r2SCAN+rVV10 with HSE06 band edges predicts that zinc-blende ZnTe(111)B on a corundum-type Mg4Nb2O9(0001) substrate has a valence offset (film less substrate) of 2.70 eV and a conduction offset (film less substrate) of -0.51 eV.

a dielectric-dependent hybrid with spin–orbit coupling gives the interface of LaScO3 with CaZrO3, pseudomorphic on LaSc0.25In0.75O3(001) a hole barrier from the first layer into the second of 0.476 eV, a computed first layer's gap of 6.090 eV and a computed second layer's gap of 5.981 eV.

r2SCAN meta-GGA gives F-terminated diamond(110) with an AuCu3 overlayer an interface energy of -3.58 J/m².

r2SCAN+rVV10 predicts that tetragonal Ca2ZnN2(001) with an α-V2C(110) overlayer (remark: this method failed a lab check: work of separation) has a work of separation of 3.05 J/m².

r2SCAN+rVV10 gives Rh(001)/Hf-terminated orthorhombic perovskite-type SrHfO3(010) (remark: this method failed a lab check: a work of adhesion's change between two substrates) a work of separation of 1.76 J/m², a work of adhesion (at most twice the metal's surface energy) of 1.76 J/m² and a contact angle of 115 degrees.

r2SCAN+rVV10 predicts that Pm-3m ScAl3(110) on F-43m CdTe(110) (remark: this method failed a lab check: work of separation) has a work of separation of 1.11 J/m².

r2SCAN+rVV10 gives hexagonal CaP(10-10) with a cubic SrPd2(110) overlayer (remark: this method failed a lab check: work of separation) a work of separation of 2.60 J/m².

r2SCAN meta-GGA predicts that Pt5Ga3 on Ge(110) has an interface energy of 0.33 J/m².

r2SCAN with HSE06 band edges gives ZrO2 with a MnTa metal gate (remark: a learned potential made the glass; doubtful) a hole barrier of 4.028 eV.

r2SCAN meta-GGA gives HfSiO4 with a largely disordered BaHf metal gate (remark: a learned potential made the glass) a work function of the parted electrode of 2.422 eV and a unrelaxed work of separation of 2.909 J/m².

HSE06 with spin–orbit coupling predicts that the interface of Al0.5Ga0.5N with In0.0625Al0.9375N, pseudomorphic on AlN(10−10) has an electron barrier from the first layer into the second of 0.285 eV, a computed first layer's gap of 4.470 eV and a computed second layer's gap of 5.039 eV.

r2SCAN+rVV10 with HSE06 band edges gives Pnma BaBr2(101) on P21/c HfO2(10-1) a valence offset (film less substrate) of 0.47 eV and a conduction offset (film less substrate) of 0.00 eV.

r2SCAN meta-GGA gives interfacial N-site P in the AlN/GaN(0001) heterostructure (at a coverage of 2.85 × 10¹⁴ atoms cm⁻²) a segregation energy (from the interior of GaN) of 0.00 eV, a segregation energy (from the interior of AlN) of -1.51 eV and a partition energy (inside AlN less inside GaN) of 1.51 eV.

HSE06 with spin–orbit coupling predicts that the interface of Ge with Si0.4375Ge0.5625, pseudomorphic on Si0.25Ge0.75(001) has an electron barrier from the first layer into the second of -0.228 eV, a hole barrier from the first layer into the second of 0.378 eV, a computed first layer's gap of 0.704 eV and a computed second layer's gap of 0.855 eV.

r2SCAN meta-GGA predicts that Ge(001) with a PdGe overlayer has an interface energy of 0.93 J/m².

r2SCAN meta-GGA gives the amorphous SiO2/largely crystalline HfO2 stack with an Hg–Sn oxide layer, 50% Hg and 50% Sn (remark: a learned potential made the glass) a threshold shift of -0.387 V, an added thickness of 2.672 Å and an energy per cation from its crystalline oxide of 0.333 eV.

r2SCAN+rVV10 gives P4/mmm TiAlN2(001) [rock salt (100)] on P6/mmm ScB2(10-11) a work of separation of 2.83 J/m², a shortest distance across of 2.22 Å and a contact potential of -2.19 eV.

r2SCAN+rVV10 with HSE06 band edges gives P-3m1 SrMg2N2(0001) on I-42d CuAlS2(101) a valence offset (film less substrate) of -0.11 eV and a conduction offset (film less substrate) of -0.30 eV.

r2SCAN+rVV10 predicts that rhombohedral Bi2Se3(0001) with a cubic GaAs(111)B overlayer has a work of separation of 0.22 J/m², a shortest distance across of 2.55 Å and an interface dipole of 0.34 eV.

r2SCAN+rVV10 gives R-3m NaLuS2(10-14) on P3121 Te(10-10) a work of separation of 0.31 J/m², a shortest distance across of 3.10 Å and an interface dipole of -0.22 eV.

r2SCAN+rVV10 gives Rh(111)/Pb-terminated tetragonal perovskite-type PbTiO3(100) (remark: this method failed a lab check: a work of adhesion's change between two substrates) a work of separation of 1.16 J/m², a work of adhesion (at most twice the metal's surface energy) of 1.16 J/m² and a contact angle of 124 degrees.

r2SCAN+rVV10 gives tetragonal CuGaSe2(110) with a cubic AlP(110) overlayer, fit 2 a work of separation of 0.70 J/m², a shortest distance across of 2.25 Å and an interface dipole of 0.08 eV.

r2SCAN meta-GGA gives ZrO2 with a largely disordered CaRu metal gate, with 7 O/nm² at the interface (remark: a learned potential made the glass) a work function of the parted electrode of 2.976 eV.

r2SCAN+rVV10 with HSE06 band edges gives the MAX-phase Zr2InN(0001)/orthorhombic Ag2GeS3(010) interface (remark: this method failed a lab check: a barrier's change between two metals on one substrate) an electron barrier of 0.14 eV and a hole barrier of 1.48 eV.

r2SCAN with HSE06 band edges gives ZnO(000-1) with a Cu2As overlayer (remark: this method failed its lab check) an electron barrier of 0.67 eV and a hole barrier of 1.82 eV.

r2SCAN+rVV10 with HSE06 band edges predicts that the rock-salt TbAs(100)/cubic GaN(110) interface (remark: this method failed a lab check: a barrier's change between two metals on one substrate; 4f levels left out) has an electron barrier of 0.91 eV and a hole barrier of 2.09 eV.

r2SCAN+rVV10 predicts that In(101) on Ta2B(101) (CuAl2 structure) has a work of separation of 2.86 J/m², a work of adhesion (at most twice the metal's surface energy) of 1.03 J/m², a contact angle of 0 degrees and a spacing of 1.85 Å.

r2SCAN+rVV10 with HSE06 band edges predicts that W(110)/Sn-terminated orthorhombic perovskite-type CaSnO3(010) (remark: the interface didn't stay intact) has an electron barrier of 0.55 eV.

r2SCAN+rVV10 gives R-3m KNdTe2(10-14) on I-42d AgGaSe2(110) a work of separation of 0.44 J/m², a shortest distance across of 2.63 Å and an interface dipole of -0.70 eV.

r2SCAN with hybrid band edges gives HfO1.22N0.52 on a Si3Ge substrate (remark: a learned potential made the glass; this method failed its lab check) an electron barrier of 1.477 eV and a hole barrier of 1.916 eV.

r2SCAN+rVV10 predicts that orthorhombic P(010) with a hexagonal Ti(0001) overlayer (remark: this method failed a lab check: work of separation) has a work of separation of 3.43 J/m².

r2SCAN+rVV10 predicts that MAX-phase Ti2AlN(0001) with a cubic YMg(111) overlayer has a work of separation of 2.61 J/m², a shortest distance across of 2.74 Å and a contact potential of -1.36 eV.